Computed values

Q: What does TASK give for interstitial H near the interface of amorphous La2O3 on amorphous SiO2 (5.5 Å into the amorphous La2O3 from interface 1, bonded to 1 La + 1 O at charge +2, bonded to 4 La at charge -1) (remark: one site in one model; shallow levels aren't counted; includes a wider rearrangement of the stack; its depth differs with its charge)?
A: The energetically favored charge state with the Fermi level at the top of the valence band of amorphous La₂O₃ is 1 e and the q at E_F = E_CBM of amorphous La₂O₃ is -1 e.